DFT results

| formula | symmetry | method | remark | formation energy per atom [eV per atom] |
|---|---|---|---|---|
| MoNb2Si2 | P4/mbm | r²SCAN | - | -0.60 |
| La2NiGe3 | Pmm2 | HSE06 | - | -0.87 |
| WNbAl$_{10}$ | P312, #149 | r2SCAN+rVV10 | - | -0.21 |
| Ag$_2$CdSnTe$_4$ | I$\bar{4}$2m, #121 | r²SCAN | - | -0.27 |
| SrMn$_2$H$_6$ | P6/mmm, #191 | r²SCAN | - | -0.32 |
| InSb3STe5 | Pm | LDA | doubtful: it includes the strain energy of another functional's geometry | -0.16 |
| Na$_2$InGaH$_4$ | Amm2, #38 | r2SCAN+D4 | doubtful: it includes the strain energy of another functional's geometry | -0.16 |
| CoNiAu$_2$Sn$_8$ | I4/mmm, #139 | GGA-PBEsol | - | -0.15 |